Computed values

| Crystal | Symmetry | Functional | Energy spacing of the two uppermost valence bands [eV] |
|---|---|---|---|
| C18H17FO4 | P-1 | r²SCAN+rVV10 | 0.07 |
| Rb2XeF8 | Imm2 | r2SCAN | 0.51 |
| GaIr2Nb2Sb | I-42d | r2SCAN | 0.00 |
| Na5I4Br | I4/mmm | r²SCAN+rVV10 | 0.00 |
| K2HBr | Pnma | r²SCAN+rVV10 | 0.00 |
| Ag4P2S7 | C2/c | r2SCAN | 0.00 |
| lanthanum fluorosulfide | P6_3/mmc | r2SCAN | 0.14 |
| TaCu2KSe4 | Ama2 | r²SCAN+rVV10 | 0.01 |
| AgLaCaF6 | P3 | r2SCAN | 0.00 |
| PuFr2O5 | P4/mmm | r²SCAN+rVV10 | 0.00 |
| KAg3Mg4F12 | Im-3 | r2SCAN | 0.00 |
| SrCoIO6 | P312 | r2SCAN | 0.01 |
| MgHoRbCl6 | P-31c | r²SCAN+rVV10 | 0.00 |
| PdNaKTe2 | Cmc2_1 | r²SCAN+rVV10 | 0.00 |
| ZnCa2SrO4 | Cmcm | r2SCAN | 0.00 |
| ZnHgK2Br6 | R3 | r²SCAN+rVV10 | 0.00 |